aqueous cleavage of the Si-O bond of Si(OPO(OH)2)(OSiH3)2-OSiH3 (a cluster model of SiO2) by water (helped by H3PO4), 3 extra explicit H2O, [etchant] = 1 M, associative pathway; PBE0-D3(BJ)/SMD//B3LYP-D4 (remark: this method missed its lab check); ΔG‡(25 °C, largest rise from reactants or any earlier minimum): 55.2 kJ/mol; log₁₀(k_TST/s⁻¹) per bond (25 °C, [etchant] = 1 M): 3.1
HF-mediated Si–N bond cleavage in the SiF3-NH2 cluster model of SiN_x in water, 3 extra explicit H2O, [etchant] = 1 M, associative pathway; PBE0-D3(BJ)/SMD//B3LYP-D4 (remark: this method missed its lab check; ωB97M-V's Si-N barriers are far below those from measured etch rates); ΔG‡(25 °C, largest rise from reactants or any earlier minimum): 71.6 kJ/mol; log₁₀(k_TST/s⁻¹) per bond (25 °C, [etchant] = 1 M): 0.3
Si-O bond-breaking step in wet etching of low-k SiCOH (modeled by the Si(CH3)3-OSiH3 cluster) by HF in water, 3 extra explicit H2O, [etchant] = 1 M, associative pathway; r2SCAN-D4/SMD//B3LYP-D4 (remark: this method missed its lab check); ΔG‡(25 °C, largest rise from reactants or any earlier minimum): 102.2 kJ/mol; log₁₀(k_TST/s⁻¹) per bond (25 °C, [etchant] = 1 M): -5.1
cleavage of the Si–O bond in the Hf silicate model cluster Si(OH)3-OHf(OH)3 by aqueous OH⁻, 3 extra explicit H2O, [etchant] = 1 M, associative pathway; LC-ωPBE-D3(BJ)/SMD//B3LYP-D4 (remark: this method missed its lab check; the metal has fewer neighbors than in many solids, so may react far more easily than its film; the metal may hold too few waters; forms with a further bridge, which can be much lower, were left out); ΔG‡(25 °C, largest rise from reactants or any earlier minimum): 80.9 kJ/mol; log₁₀(k_TST/s⁻¹) per bond (25 °C, [etchant] = 1 M): -1.4
Si–Ge bond cleavage in SiH2(OH)-Ge(GeH3)3 (a cluster model of SiGe) by HF2⁻ in aqueous solution, 3 extra explicit H2O, [etchant] = 1 M, associative pathway; r2SCAN-D4/SMD//B3LYP-D4 (remark: this method missed its lab check; ωB97M-V's barriers for Ge and SiGe are far above those from measured etch rates); ΔG‡(25 °C, largest rise from reactants or any earlier minimum): 46.1 kJ/mol; log₁₀(k_TST/s⁻¹) per bond (25 °C, [etchant] = 1 M): 4.7
Si-Si bond cleavage in SiH2(OH)-Si(SiH3)3 (a cluster model of silicon) by HF in aqueous solution, 3 extra explicit H2O, [etchant] = 1 M, associative pathway; ωB97M-V/SMD//B3LYP-D4 (remark: this method missed its lab check); ΔG‡(25 °C, largest rise from reactants or any earlier minimum): 52.6 kJ/mol; log₁₀(k_TST/s⁻¹) per bond (25 °C, [etchant] = 1 M): 3.6; common logarithm of the per-bond second-order rate constant k2 in L mol⁻¹ s⁻¹ (Eyring theory, 25 °C, infinite dilution): 3.6
Si–C scission (cluster: Si(CH3)3-CH3, model for: low-k OSG, etchant: aq. OH⁻), 3 more waters included explicitly, 1 mol dm⁻³ etchant, proceeds directly with no adduct; PBE0-D3(BJ)/SMD//B3LYP-D4 (remark: this method missed its lab check; B3LYP-D4 and ωB97M-V disagree, so the saddle may be misplaced); ΔG‡(25 °C, largest rise from reactants or any earlier minimum): 182.9 kJ/mol; log₁₀(k_TST/s⁻¹) per bond (25 °C, [etchant] = 1 M): -19.3
the aqueous cleavage of the Si-O bond of Si(OSiH3)F2-OSiH3 (a cluster model of SiO2) by water (helped by H2PO4⁻), 3 further explicit waters, etchant at 1 mol/L, associative path; ωB97M-V/SMD//B3LYP-D4 (remark: this method missed its lab check); ΔG‡(25 °C, largest rise from reactants or any earlier minimum): 40.9 kJ/mol; log₁₀(k_TST/s⁻¹) per bond (25 °C, [etchant] = 1 M): 5.6; common logarithm of the per-bond second-order rate constant k2 in L mol⁻¹ s⁻¹ (Eyring theory, 25 °C, infinite dilution): 5.6